Calculated properties

According to r2SCAN+rVV10, the band of the bend of NH bonded to two Si (the highest in wavenumber of 3 such; one mode per cell) on a-Si3N4 with 4.3 NH2 sites/nm² and 4.3 NH sites/nm² (in-plane cell area of 1.2 nm²) (remark: not checked against measurements; one small patch, and a learned potential made the glass) has an IIR per cell (E ⊥ surface) of 2.5 km/mol.

At the DFT-PBEsol level, the band of the C-H stretch of CH3 bonded to N (mixed with the antisymmetric C-H stretch of CH3 bonded to C; the higher in wavenumber of 2 such; 2 modes per cell) at the reacting site after the step N-H* + Hf(NEtMe)4 → N-Hf(NEtMe)3* + HNEtMe on (101) surface of α-cristobalite SiO2 with 4.9 NH2 groups per nm² (in-plane cell area of 1.6 nm²) (remark: not checked against measurements; one of several forms of this termination; the product may have lower forms) shows an IIR per cell (E ⊥ surface) of 0.2 km/mol.